1. monoclinic (P21/c) HfO2, clamped to the polar phase's (001) plane at -1% biaxial strain, in its own lowest orientation: HSE06 on r2SCAN+rVV10 geometries (remark: not checked against measurements) calculated energy band gap 5.80 eV
2. wurtzite BeO (P63mc), Ge on Be's site, neutral, 1e20 defects/cm³, averaged over directions: HSE06 (partly with r2SCAN force constants) + T-matrix and Boltzmann transport (remark: the same calculation in r2SCAN missed its lab check) k<sub>L</sub> (T = 200 K) 139 W/m-K, k<sub>L</sub> (T = 400 K) 112 W/m-K, k<sub>L</sub> (T = 600 K) 86.7 W/m-K
3. Cu3Al (Pmmn), antisite disorder, long-range order parameter 0.00, where 1 is ordered and 0 random: LDA on PBEsol geometries density of states at the Fermi level 0.30 states/(eV atom), total energy per atom referenced to the perfect lattice 0.075 eV per atom
4. neutral Si–N hydrolysis of Si(NHSiH<sub>3</sub>)<sub>2</sub>(OH)-NHSiH<sub>3</sub> (Si3N4 cluster model) in water, direct pathway with no adduct intermediate, in pure water, 3 extra water molecules treated explicitly: PBE0-D3(BJ)/SMD//B3LYP-D4 (remark: this method missed its lab check) Gibbs energy change ΔG for forming the prereaction complex from the separated reactants at 25 °C 13.8 kJ/mol, transition-state free energy at 25 °C for silicon–oxygen bond formation, silicon–nitrogen bond cleavage and 3 hydrogen transfers, referenced to infinitely separated reactants 100.4 kJ/mol, Gibbs free energy of the product complex relative to the separated reactants at 25 °C -18.7 kJ/mol
5. atomic O adsorbed on Si-terminated IrSi(011) (axes b < a < c), slab cell with a surface area of 1.57 nm²: rev-vdW-DF2 (remark: the surface itself rearranges; may be far too high, as forms that rebuild the surface were set aside) work function at a coverage of 14.0 per nm² 6.44 eV, mean Bader partial charge summed over each adsorbate, at 14.0 adsorbates per square nanometer -1.36 e, work function at a coverage of 14.6 per nm² 6.53 eV, mean Bader partial charge summed over each adsorbate, at 14.6 adsorbates per square nanometer -1.35 e
6. a-InZnO (In:Zn = 1:3), Zn atom (neighbours O at 1.87, 1.87 and 1.89 Å; nearest metal Zn at 3.10 Å; 2.71 Å from the defect) at an O vacancy (charge +2; the missing O was bonded to 1 In and 3 Zn; nearest metals Zn at 2.0 Å, Zn at 2.3 Å, In at 2.6 Å, Zn at 2.7 Å and Zn at 3.3 Å): LAK on r2SCAN geometries (remark: such values missed their lab check; a learned potential made the glass) ⁶⁷Zn C_Q 58.4 MHz, η (EFG) 0.04
7. amorphous InGaZnO4, Zn atom (bonded to 4 O; 3.83 Å from the defect) at an O vacancy (charge +2; the missing O was bonded to 1 In, 1 Ga and 2 Zn; nearest metals Zn at 1.9 Å, Ga at 2.1 Å, Zn at 2.5 Å, In at 3.0 Å and Ga at 3.1 Å): LAK on r2SCAN geometries (remark: such values missed their lab check; a learned potential made the glass) ⁶⁷Zn C_Q 21.7 MHz
8. Σ3 (77-5)/(-1 -1 11)[1-10] asymmetric tilt GB in B1-TiN: RPBE (remark: not checked against measurements) work of separation per unit area 1.93 J m-2
9. HCl/RuAl(110) adsorption system with a bare substrate, coverage 1.00 per nm², reacted: split into Cl (on Al and Ru) and H (on Ru), 1 Cl-H bond opened: RPBE (remark: the same calculation in r2SCAN+rVV10 missed its lab check; other products may be lower) reactive adsorption energy from the gas (negative if exothermic) -1.56 eV
10. CH3CH2O adsorbed on Co(0001): optB88-vdW//rev-vdW-DF2 (remark: the same calculation in rev-vdW-DF2 missed its lab check) formation energy referenced to gas-phase CH<sub>4</sub>, H<sub>2</sub>O and H<sub>2</sub> 0.62 eV
11. α-cristobalite SiO<sub>2</sub>(101) slab with single (Q3) silanols at a coverage of 4.9 nm⁻², Sn atom (in C6H18N3Sn; bonded to 3 N, and to O of the surface) of the adsorbed product of the step O-H* + Sn(NMe2)4 → O-Sn(NMe2)3* + HNMe2, adsorption density 0.61 nm⁻²: PBEsol ΔSCF on r2SCAN+rVV10 geometries (remark: not checked against measurements; the product may have lower forms) core-level Sn 3d5/2 binding-energy shift (relative to Sn bonded to 4 N in gaseous Sn(NMe2)4) 1.29 eV
12. β-Ga<sub>2</sub>O<sub>3</sub> (No. 12), Si-for-Ga substitution paired with a C-for-O substitution (SiGa–CO), ground-state configuration in each charge state: DFT-HSE06 (remark: the pair may not be bound; not checked against measurements) ΔV<sub>rel</sub> (q = +1, E<sub>F</sub> = E<sub>V</sub>) 0.2 Å^3, defect relaxation volume in charge state +1 at E<sub>F</sub> = E<sub>CBM</sub> 7.6 Å^3, biaxial strain coefficient of the formation energy ((001) plane, tensile strain positive) in charge state +1, Fermi energy at the valence-band maximum -176 meV/%, strain coefficient of the formation energy for uniaxial stress along [100], tension positive, charge state q = +1, E<sub>F</sub> = VBM -85 meV/%
13. unmodified gold (111), ordered monolayer of the phosphonic acid C12H27O3P (R-PO(OH)2 → RPO3H* + ½ H2, R = dodecyl): BEEF-vdW on rev-vdW-DF2 geometries (remark: not checked against measurements; without the herringbone reconstruction; a small difference, which magnifies errors) energy change per molecule added on taking the packing density from 3.43 to 3.92 per nm² (negative if energy is released) -0.5 eV, energy change per molecule added on taking the packing density from 3.92 to 4.58 per nm² (negative if energy is released) -0.3 eV
14. Mo(110) (clean surface), C atom (bonded to 3 H and N; one of 8 alike) of intact adsorbed Zr(NMe2)4, adsorption density 0.89 nm⁻²: RPBE ΔSCF on r2SCAN+rVV10 geometries (remark: not checked against measurements) C 1s photoemission binding-energy shift ΔE<sub>b</sub> from the C site bonded to 3 H and N in the gas-phase TDMAZr precursor, corrected by adding the surface's pre-adsorption work function -0.90 eV
15. AlMe2Cl adsorbed on a free monolayer of WS2, coverage 0.72 per nm², intact: r2SCAN+rVV10 (remark: not checked against measurements) E<sub>ads</sub> (vs. ½ [AlMe2Cl]2) 0.17 eV
16. reaction Ti(CH3NCH2)(N(CH3)2)3* → Ti(N(CH3)2)3* + CH3NCH2* on Si-terminated C54-TiSi2(111): harmonic transition-state theory on r2SCAN+rVV10//rev-vdW-DF2 (remark: the same calculation in rev-vdW-DF2 missed its lab check on barriers; the surface itself rearranges) log10 of the forward rate constant in s⁻¹ at 200 °C 1.8, log10 of the forward rate constant in s⁻¹ at 300 °C 3.7, log10 of the forward rate constant in s⁻¹ at 400 °C 5.1, log10 k<sub>b</sub> (s⁻¹ per site, unit coverages) at 300 °C -1.9
17. anatase TiO2 with 2 Y for Ti and 2 F for O in 8 formula units, lowest arrangement found, stress-free, space group P-1, the ideal anatase cell's axes a ≤ b, single domain at 0 K and fixed strain: DFT (LDA) (remark: the same calculation in r2SCAN+rVV10 missed its lab check; the anatase cell is partly reconstructed) lowest eigenvalue of ε(0) 26.7, second-largest eigenvalue of the total (electronic + ionic) dielectric tensor 40.7, largest principal static dielectric constant 58.2
18. neutral V atom interacting with a neutral Pd atom in vacuum, lowest-energy spin-unrestricted solution found: scalar-relativistic r2SCAN total spin squared ⟨S²⟩ at an interatomic distance of 0.25 Å 0.75, total spin squared ⟨S²⟩ at an interatomic distance of 0.3 Å 0.76, total spin squared ⟨S²⟩ at an interatomic distance of 0.35 Å 0.76, total spin squared ⟨S²⟩ at an interatomic distance of 0.4 Å 0.75, total spin squared ⟨S²⟩ at an interatomic distance of 0.45 Å 0.75, total spin squared ⟨S²⟩ at an interatomic distance of 0.5 Å 0.75
19. N dopant at the O site of amorphous In-Zn-O with cation ratio In:Zn = 5:1, at the position of a host O atom formerly bound to In (2.09 Å), In (2.10 Å) and In (2.16 Å): DFT-HSE06 (remark: a learned potential made the glass; not checked against measurements, and a related check on crystals missed; a single hole may be bound too weakly; one site in one model; may include the glass's own relaxation) effective correlation energy U -1.05 eV
20. Ru(Me-amd)2(CO)2 adsorbed on Ru(10-15), Me-amd: N,N'-dimethylacetamidinate: optB88-vdW//rev-vdW-DF2 (remark: the same calculation in rev-vdW-DF2 missed its lab check on binding energies; some starts fell apart, so it may be short-lived) ΔG<sub>ads</sub> (harmonic approximation, 200 °C, 10 Pa) -3.51 eV, ΔG<sub>ads</sub> (harmonic approximation, 300 °C, 10 Pa) -3.08 eV, ΔG<sub>ads</sub> (harmonic approximation, 400 °C, 10 Pa) -2.65 eV
21. amorphous In-Ga-Zn oxide (In:Ga:Zn = 3:2:1), Ga atom (neighbours O at 1.80, 1.83 and 1.90 Å; nearest metal In at 2.95 Å; 2.37 Å from the defect) with the most spin in its sphere at an O vacancy (charge +1; the missing O was bonded to 1 In, 1 Ga and 1 Zn; nearest metals Zn at 2.1 Å, In at 2.4 Å, Ga at 2.4 Å, Ga at 2.6 Å and Zn at 3.2 Å): LAK on r2SCAN geometries (remark: not checked against measurements; a learned potential made the glass; the isotropic part lacks core polarization; this form is never the stable one in HSE06) A<sub>iso</sub>(⁶⁹Ga) 1261 MHz, ⁶⁹Ga hyperfine tensor principal component with the smallest absolute value 1193 MHz, principal value of A(⁶⁹Ga) with the second-largest magnitude 1194 MHz, ⁶⁹Ga hyperfine coupling A<sub>zz</sub> (largest-magnitude principal value) 1395 MHz
22. HBr adsorbed on bare monoclinic ZrO2(-111), coverage 0.75 per nm², intact: r2SCAN+rVV10 (remark: at best metastable, as a reacted form is lower in r2SCAN+rVV10) energy cost of deforming the surface to its adsorbed geometry 0.04 eV, adsorbate deformation energy 0.00 eV, ΔE<sub>int</sub> of the deformed adsorbate and slab -0.51 eV, nonlocal vdW term of the adsorption energy -0.17 eV, ΔZPVE upon adsorption 0.04 eV, highest harmonic wavenumber of the adsorbate 2595 cm^-1
23. aqueous equilibrium [SbCl3(H2O)] + Cl⁻ ⇌ [SbCl4(H2O)]⁻: ωB97M-V/C-PCM//B3LYP-D4 with no outer waters (remark: the same calculation in ωB97M-V/SMD missed its lab check) base-10 logarithm of the binding constant K at 25 °C 4.3
24. gaseous CuS, name: copper monosulfide: ωB97M-V//ωB97X-D3(BJ) contribution of sulfur 3p atomic orbitals to the molecular orbital holding the excess electron in the relaxed anion 90 %, contribution of copper 3d atomic orbitals to the molecular orbital holding the excess electron in the relaxed anion 6 %, fraction of the relaxed anion's excess-electron orbital outside the occupied free-atom shells 4 %, √⟨r²⟩ of the excess-electron orbital at the anion's equilibrium structure 1.6 Å
25. thermal ALD of rhodium on Rh(111) by successive exposures to Rh(N,N'-dimethylacetamidinate)(CO)<sub>2</sub>, O<sub>3</sub> and H<sub>2</sub>, doses: 10 Pa for 2 s then 100 Pa for 10 s then 100 Pa for 10 s, with 5 s purges, Me-amd: N,N'-dimethylacetamidinate: a mean-field microkinetic model on r2SCAN+rVV10//rev-vdW-DF2 (worse than guessing on published processes) (remark: this model missed its lab check; depends on steps whose barriers are unknown; the model has no sink for the precursor's carbon, so any that stays limits growth; the slab's lower magnetic state isn't used; unlimited, CVD-like growth from an endless supply of gas, with solid C favoured) net per-cycle Rh growth at 400 °C 12 atoms/nm²
26. TiN(111), with a full layer of NH in the places of the next N versus amorphous HfO2 with 6.7 OH per nm², initial uptake of MoO2Cl2 after the inhibitor butanethiol (100 Pa; a full layer wherever it stays), precursor supplied at 10 Pa: transition-state theory on r2SCAN+rVV10 (no better than guessing on published processes) (remark: this method missed its lab check on sticking probabilities; first steps on ideal surfaces, not a film's selectivity; one patch of a glass that a learned potential made; the limits are for a further step that takes 1 s or no time; this approach missed its lab check on selectivity) lower limit of log10 of the uptake rate on NH-covered TiN over that on HfO2 (250 °C) -4.4, upper limit of log10 of the uptake rate on NH-covered TiN over that on HfO2 (250 °C) 3.2
27. vdW bilayer of GaSe with zero twist angle and AbbA BccB stacking, notation starts at the bottom, capitals mark anions, subject to a perpendicular field D/ε0, positive when directed upward, structure kept fixed: HSE06 on r2SCAN+rVV10 geometries (remark: not checked against measurements) area-normalized OOP electronic polarizability over ε_0 (slope of the potential step ΔV vs. applied field) 13.20 Å
28. Mg and Ti co-doped wurtzite AlN (8.33% and 8.33% of cation sites, respectively), (0001)-oriented film at -3% biaxial strain, single Al<sub>40</sub>Mg<sub>4</sub>Ti<sub>4</sub>N<sub>48</sub> special quasirandom structure: r2SCAN+rVV10 effective CN of N 3.9, average bond length of N 1.875 Å
29. the reaction MoF6* → MoF5* + F* on Si-terminated tetragonal MoSi2(112) precovered with 16.9 Si per nm², 1.24 nm² cell: harmonic transition-state theory on r2SCAN+rVV10//rev-vdW-DF2 (remark: the same calculation in rev-vdW-DF2 missed its lab check on clean surfaces' barriers; the layer rearranges into a lower form than its reference; the layer has a lower arrangement that the search missed; the surface itself rearranges; counts from the reactant's rearranged layer; only an estimate, as no saddle converged; further bonds break past the saddle) log10 of the forward rate constant in s⁻¹ at 200 °C 12.5, log10 of the forward rate constant in s⁻¹ at 300 °C 12.6, log10 of the forward rate constant in s⁻¹ at 400 °C 12.7
30. amorphous Si<sub>30</sub>B<sub>8</sub>O<sub>72</sub> (borosilicate glass, 4 B : 15 Si), reaction B-O + H2O → B-OH + H-O of one molecule with one B-O bond, single representative site, bond length 1.36 Å, bond angle 150° at the leaving O, nearest neighbors 3 O for the attacked B and 1 B and 1 Si for the leaving O: rev-vdW-DF2 on r2SCAN+rVV10 geometries (remark: barely checked against measurements; the glass is a bond-switching model; probably about 0.2 eV too low, to judge by coupled cluster on molecules) E(TS) − E(free molecule) − E(empty glass) 0.57 eV, activation energy relative to the molecule's lowest-energy state next to the bond 1.09 eV
31. a-SiO<sub>2</sub>/a-InGaZnO<sub>4</sub> stack (model 2), O atom (bonded to 2 Si at 1.67 to 1.72 Å and 1 In at 2.28 Å; 4.9 Å from the defect's centre; 1.8 Å into the amorphous SiO2 from the interface) at an O vacancy (charge +2; 0.4 Å into the amorphous SiO2 from the interface) in a stack: HSE06 ΔSCF (remark: atoms' shifts narrowly missed their lab check; one small model of the interface; includes a wider rearrangement of the stack; includes this model's interface dipole) O 1s binding energy shift relative to the average inside the defect-free amorphous InGaZnO<sub>4</sub> 3.15 eV
32. H/Si(100)-(2×1) at one H per dimer atom, reaction Si-H* + HfCp2Me2 → Si-Hf(C5H5)2Me* + CH4 (HfCp2Me2 = bis(cyclopentadienyl)dimethylhafnium), in-plane cell area 1.18 nm²: rev-vdW-DF2//r2SCAN+rVV10 (remark: r2SCAN+rVV10 missed its lab check on barriers) activation barrier from the adsorbed state 0.87 eV, ΔE<sub>TS</sub> (vs. separated reactants) 0.36 eV